Simulation summary

Formula & Symmetry & System & Theory & Remark & Result \\
\hline
Zn8S3Se3Te2 & P3m1 & - & Stillinger-Weber (force field) & without LO-TO splitting & highest zone-center phonon 427 cm-1 \\
NiMnO3 & #146 & - & DFT-PBEsol & - & volume 9.1 Å³/atom \\
Cd2ZnF6 & Immm & - & DFT-PBEsol & - & theoretical smallest direct gap 3.159 eV \\
WMoGeSi3 & #99 & +3.6% biaxial strain in the (001) plane, other dimensions held & DFT-PBE & - & density of states within about 0.4 eV of the Fermi level 0.163 states/eV per atom; energy relative to the unstrained cell 50.07 meV/atom; mean in-plane stress, positive in tension 14.68 GPa \\
ZnSiTe3 & R3c & - & WC & - & elastic constant C44 10.39 GPa \\
B2NP & #156 & - & DFT-r2SCAN & doubtful: it includes the strain energy of another functional's geometry & formation energy 0.00 eV/atom \\
GaAl2PAs2 & P3m1 & -1.5% uniaxial strain along [0001] & DFT-PBE & without LO-TO splitting & highest zone-center phonon 399 cm-1 \\
CuNi3 & #221 & - & MACE-MPA-0 (machine-learned potential) & - & lowest optical phonon at the zone centre (negative if imaginary) 176.4 cm⁻¹ \\
Ta2NbP3 & #189 & - & RPBE & - & theoretical band gap 0.00 eV \\
GeSi7 & Pmm2 & at 4 GPa & DFT-PBEsol & - & lowest optical phonon at the zone centre (negative if imaginary) 94.43 cm⁻¹ \\
Al4PAs2Sb & #156 & - & DFT-PBEsol & - & density 3.600 g/cm³; mean distance to the nearest neighbour 2.455 Å; lattice constant a 4.047 Å; lattice constant c 13.35 Å; mean distance from the Al site to its 4 nearest neighbours 2.489 Å \\
Sc2Ge2Te5 & #164 & - & rev-vdW-DF2 & - & theoretical band gap 0.70 eV \\
CoCuSn2 & #164 & -1.5% biaxial strain in the (11-20) plane & WC & - & density of states within about 0.2 eV of the Fermi level 0.636 states/eV per atom; mean Fermi velocity 5.478 10⁵ m/s \\
Sn4Ge3 & #12 & at 6 GPa & DFT-PBE & doubtful & density of states within about 0.2 eV of the Fermi level 0.458 states/eV per atom \\
TiMoB3 & #63 & - & SevenNet-0 (machine-learned potential) & - & formation energy -0.75 eV/atom \\
TiMo6 & #69 & -2.4% biaxial strain in the (010) plane & SevenNet-l3i5 (machine-learned potential) & - & volume 15.7 Å³/atom \\